Simulation summary

## tetragonal Li5BN4 in P4/mmm
DFT (r2SCAN) results
D_calc: 1.61 g/cm³
energy relative to competing phases: 115 meV atom⁻¹
atomisation energy per atom: 3.94 eV per atom

## tetragonal LiNi2P2 in I4/mmm, (001) slab, NSP calculation
DFT (r2SCAN) results
electron work function: 3.61 eV

## monoclinic LiIn3GaP3TeS in C2
hybrid DFT (HSE06) results
theoretical band gap Eg: 1.15 eV

## monoclinic Cs4Zn2SnGeTe8 in Cc
r²SCAN+rVV10 results
D_calc: 4.87 g/cm³
energy relative to competing phases: 2 meV atom⁻¹
atomisation energy per atom: 2.90 eV per atom

## majindeite (Mg2Mo3O8)
r²SCAN+U results
D_calc: 5.41 g/cm³
energy relative to competing phases: 68 meV atom⁻¹

## hexagonal TiMoN2 in P6_3/mmc, (10-12) slab
DFT (r2SCAN) results
E_surf: 1.15 J/m2

## orthorhombic LiMgCoNiGe2 in Pmm2
DFT (r2SCAN) results
magnetization M: 0.00 Bohr magnetons per atom

## D019 WCo3 in P63/mmc
DFT (r2SCAN) results
bulk modulus B: 254 GPa

## cubic Be4SiP4 in P-43m
HISS results
theoretical electronic band gap at the HISS level: 0.25 eV
theoretical Eg^dir − Eg (HISS): 0.00 eV

## monoclinic Cu9Sc5Se12 in Cm, temperature: 300, bands: hse06, carriers: electrons, doping: 19
strained cells' levels (r²SCAN, without spin-orbit coupling) results
deformation potential constant E1 for electrons: 0.9 eV

## monoclinic Pb4Hf3TiO12 in Pc
DFT (r2SCAN) results
volume: 14.0 Å³ per atom

## triclinic K7NaNb8O16F16 in P1
r²SCANh, of the electrons alone, at long wavelengths results
Δn: 0.201
refractive index n: 1.730